Simulation summary

Crystal & Symmetry & Method & Remark & Result \\
\hline
Ga4PAs3 & P-4m2 & r²SCAN+D4 & doubtful: it includes the strain energy of another functional's geometry & ΔEf -0.46 eV/atom \\
BaLaZn2Si2 & C2/m & SOGGA & - & calculated Eg 0.00 eV \\